crystal, case, functional, remark, A_iso(¹¹⁵In) [MHz], principal value of A(¹¹⁵In) with the smallest magnitude [MHz], principal hyperfine parameter Aii of ¹¹⁵In (second largest in magnitude) [MHz], ¹¹⁵In hyperfine interaction along the principal axis of strongest coupling [MHz]
amorphous In-Zn-O with In:Zn = 5:1, "In atom (neighbours O at 2.08, 2.09, 2.13 and 2.17 Å; H at 2.24 Å; nearest metal Zn at 3.12 Å; 2.11 Å from the defect) at an O vacancy with one H 2.3 Å away (charge 0; as H on metal; the missing O was bonded to 3 In; the metals nearest to the vacant site are In at 1.9 Å, In at 2.1 Å, In at 2.2 Å, In at 2.9 Å and In at 3.3 Å)", HSE06 on r2SCAN geometries, not checked against measurements; a learned potential made the glass; it may ionize in a larger cell; this method's Ga and In couplings were 30 to 70% too small in two measured radicals; the isotropic part lacks core polarization; this form is never the stable one in HSE06, 1143, 1097, 1099, 1234
"amorphous multicomponent oxide with In, Ga and Zn cations in a mole ratio of 1:3:6", "In atom (neighbours O at 2.06, 2.11, 2.16, 2.17 and 2.33 Å; nearest metal Ga at 3.11 Å; 4.69 Å from the defect) at an O vacancy holding one H (charge 0; as H on metal; the missing O was bonded to 2 Ga and 2 Zn; nearest metals Zn at 2.0 Å, Zn at 2.1 Å, Ga at 2.1 Å, Ga at 2.3 Å and Zn at 3.1 Å)", LAK on r2SCAN geometries, not checked against measurements; a learned potential made the glass; the isotropic part lacks core polarization; this form is never the stable one in HSE06, 97.0, 93.0, 93.0, 104
amorphous In-Ga-Zn oxide (In:Ga:Zn = 3:2:1), "In atom (neighbours O at 2.08, 2.10, 2.15, 2.15 and 2.18 Å; nearest metal Ga at 3.05 Å; 4.96 Å from the defect) at an O vacancy holding one H (charge 0; as H on metal; the missing O was bonded to 1 In, 1 Ga and 2 Zn; nearest metals Zn at 1.9 Å, Ga at 1.9 Å, Zn at 2.4 Å, In at 2.4 Å and Ga at 2.6 Å)", HSE06 on r2SCAN geometries, not checked against measurements; a learned potential made the glass; this method's Ga and In couplings were 30 to 70% too small in two measured radicals; the isotropic part lacks core polarization; this form is never the stable one in HSE06, 21.1, 19.3, 19.8, 24.3
low-density amorphous structure of InGaZnO4 at 5.24 grams per cubic centimetre, "In atom (neighbours O at 2.07, 2.08, 2.09, 2.24 and 2.25 Å; nearest metal Zn at 3.13 Å; 4.28 Å from the defect) at an O vacancy holding one H (charge 0; as H on metal; the missing O was bonded to 2 In and 2 Zn; nearest metals In at 2.0 Å, Zn at 2.2 Å, Zn at 2.2 Å, In at 2.2 Å and Ga at 2.7 Å)", HSE06 on r2SCAN geometries, not checked against measurements; a learned potential made the glass; it may ionize in a larger cell; this method's Ga and In couplings were 30 to 70% too small in two measured radicals; the isotropic part lacks core polarization; this form is never the stable one in HSE06, 151, 145, 146, 161